Calculated properties

Task: estimate the MS-PBEl result for the (110) cubic Ti-Pd-Zn-Al compound TiPdZnAl surface in F-43m (10.9 Å slab).
Answer: work function 4.4 eV